We ran DD-PBE0 on HSE06 geometries on Mg on Hf's site next to Ta on Hf's site in HfO2 (Pca21) (charge -2, spin 1/2, about C1 symmetry, nucleus: O with 3 Hf at 2.11 to 2.20 Å and 1 Ta at 2.24 Å, 2.24 Å from the atom with the most spin) (remark: the electron may be partly the host's own) and found that its a_iso(¹⁷O) is -0.28 MHz, its ¹⁷O anisotropic hfi parameter (A∥ − a)/2 is -3.96 MHz, its ¹⁷O quadrupole coupling constant is -0.84 MHz and its net spin within the atom's Voronoi cell is 0.041 electrons. We ran DD-PBE0 on HSE06 geometries on a defect pair of carbon at the oxygen position and carbon at the oxygen position in HZO (Pc, No. 7) (polar orthorhombic phase, Hf and Zr in alternate (001) planes, charge -1, spin 1/2, on the O site with 2 Hf and 2 Zr at a mean 2.19 Å and the O site with 2 Hf and 2 Zr at a mean 2.19 Å, about C1 symmetry, nucleus: O with 2 Hf at 2.12 to 2.23 Å and 2 Zr at 2.17 to 2.24 Å, 2.85 Å from the atom with the most spin) (remark: this charge is never the stable one) and found that its a_iso(¹⁷O) is -5.96 MHz, its ¹⁷O anisotropic hfi parameter (A∥ − a)/2 is -1.57 MHz, its ¹⁷O quadrupole coupling constant is -1.32 MHz and its net spin within the atom's Voronoi cell is 0.011 electrons.